r²SCAN run on SrHgO2 (R-3m) finished: highest polar longitudinal frequency = 721 cm-1
r²SCAN run on AgPS2 (No. 15) finished: highest polar longitudinal frequency = 500 cm-1
r2SCAN and HSE06 run on Mn2InCr3Se8 (R-3m) finished: highest polar longitudinal frequency = 281 cm-1
r2SCAN and r2SCAN+rVV10 run on GeNF (No. 36) finished: highest polar longitudinal frequency = 944 cm-1
r2SCAN+U and HSE06 run on Co3Ca2O8 (No. 2) finished: highest polar longitudinal frequency = 745 cm-1
r2SCAN and r2SCAN+rVV10 run on Sr3TeS2 (No. 164) finished: highest polar longitudinal frequency = 267 cm-1
r2SCAN and HSE06 run on Sr3O6P (No. 36) finished: highest polar longitudinal frequency = 1037 cm-1
r2SCAN and r2SCAN+rVV10 run on Bi2OSe2 (No. 36) finished: highest polar longitudinal frequency = 483 cm-1
r2SCAN+U and HSE06 run on Ti4SrO8 (No. 2) finished: highest polar longitudinal frequency = 765 cm-1
r²SCAN run on ThTi2O6 (C2/c) finished: highest polar longitudinal frequency = 815 cm-1
r²SCAN run on PbSrGeO4 (No. 19) finished: highest polar longitudinal frequency = 799 cm-1
r²SCAN run on TiSrGe2O7 (No. 5) finished: highest polar longitudinal frequency = 894 cm-1
r²SCAN run on AlInCu2Se2S2 (No. 1) finished: highest polar longitudinal frequency = 443 cm-1
r²SCAN run on CAS2 (No. 165) finished: highest polar longitudinal frequency = 1275 cm-1
r²SCAN run on AuAgS4 (No. 13) finished: highest polar longitudinal frequency = 480 cm-1
r²SCAN run on Li2B6O9F2 (Cc) finished: highest polar longitudinal frequency = 1576 cm-1